Computed values

bare Ru(0001) versus amorphous HfO2 with 6.7 OH per nm², initial uptake of tetrakis(dimethylamido)hafnium after the inhibitor trimethylamine (100 Pa; a full layer wherever it stays), precursor at 10 Pa by transition-state theory on optB88-vdW//r2SCAN+rVV10 (no better than guessing on published processes) (remark: r2SCAN+rVV10 missed its lab check on sticking probabilities; first steps on ideal surfaces, not a film's selectivity; one patch of a glass that a learned potential made; this approach missed its lab check on selectivity; uptake on Ru(0001) may be too high) → base-10 logarithm of the uptake rate on Ru(0001) relative to HfO2 at 150 °C -15.1, base-10 logarithm of the uptake rate on Ru(0001) relative to HfO2 at 250 °C -14.2, base-10 logarithm of the uptake rate on Ru(0001) relative to HfO2 at 350 °C -13.6
amorphous InGaZnO4 cooled from the melt at 270 K/ps, In atom (bonded to 5 O; to 4 O without the defect; 2.50 Å from the defect) at an O vacancy holding two H (charge +2; as one H on metal and a hydroxyl; the missing O was bonded to 2 In and 2 Ga; nearest metals Ga at 1.8 Å, In at 2.0 Å, Ga at 2.4 Å, In at 2.6 Å and In at 3.7 Å) by LAK on r2SCAN geometries (remark: such values missed their lab check, which had only other elements; a learned potential made the glass) → C_Q(¹¹⁵In) -290 MHz